Si2H6 adsorbed on dehydrated a-SiO2 with strained, exposed Si sites and a free OH density of 1.4 nm⁻², coverage 0.69 per nm², reacted: split into Si2H5 (on O) and H (on Si), 1 Si-H bond opened by rev-vdW-DF2//r2SCAN+rVV10 (remark: the same calculation in r2SCAN+rVV10 missed its lab check; one small patch, and a learned potential made the glass; the surface is metastable, as it has a lower form; other products may be lower) => reactive adsorption energy E_ads vs. gas-phase adsorbate (more negative = stronger binding) -2.50 eV
HfCl4 adsorbed on F-terminated Si(100)-(2×1) with one F per dimer atom, coverage 0.85 per nm², reacted: split into HfFCl3 (with F from the surface, on F) and Cl (on Si), 1 Hf-Cl bond opened by rev-vdW-DF2//r2SCAN+rVV10 (remark: not checked against measurements; other products may be lower) => reactive adsorption energy E_ads vs. gas-phase adsorbate (more negative = stronger binding) -0.66 eV